Simulation summary

orthorhombic K₂OsO₂Br₂Cl₂ [Fmmm, No. 69] by HSE06 hybrid DFT -> mean distance from Br to its nearest neighbour 2.546 Å